{"compound": "reactant complex of the gas-phase abstraction Ru(C6H6)(chd) + Cl → Ru(cyclo[CH2CHCHCHCHCH])(C6H6) + HCl", "system": "doublet; chd: 1,3-cyclohexadiene", "method": "ωB97X-D3(BJ)", "entropy relative to the separated reactants at 298 K and 1 bar [J/(mol K)]": -99.5, "ruthenium–chlorine interatomic distance for the additional bond joining the reactants [Å]": 2.31, "MBO(Ru–Cl) for the additional bond between reactants 1 and 2": 0.82, "overall charge on the first reactant's atoms by Hirshfeld (stockholder) partitioning [e]": 0.38, "integrated spin density on the atoms of reactant 1": 0.93}